DFT results

AM05 run on monoclinic TaMn2Fe2Cd (#5) finished: computed electronic band gap = 0.00 eV
HSE06 run on Pt6Ga8Ge (R-3) finished: computed electronic band gap = 0.00 eV
HSE12 run on monoclinic Hg2MgZn3SSe5 (#8) finished: computed electronic band gap = 1.87 eV
HSE12 run on hexagonal LaC8 (#191) finished: computed electronic band gap = 0.00 eV
LDA run on tetragonal FeCo4Ni4 (#139), (001) surface, 6.9 Å thick film finished: computed electronic band gap = 0.00 eV
PBEsol+DMFT run on HfTiS2 (Imm2) finished: computed electronic band gap = 0.00 eV
SOGGA run on tetragonal Sr2AsBr (#141) finished: computed electronic band gap = 0.88 eV
r2SCAN+D4 run on monoclinic BeHg4Te5 (#8), (010) surface, 4.5 Å thick film finished: computed electronic band gap = 1.75 eV
r²SCAN run on orthorhombic MgHf2O5 (#63) finished: computed electronic band gap = 5.51 eV
HSE06 run on rhombohedral SrPdF6 (#166), (11-20) surface, 7.3 Å thick film finished: computed electronic band gap = 4.49 eV
rVV10 run on orthorhombic MoSeTe (#58), freestanding sheet, 1-layer-thick film finished: computed electronic band gap = 1.20 eV
HSE06 run on Y2CN2O2 (P-3m1), (11-20) surface, 3.7 Å film finished: computed electronic band gap = 4.56 eV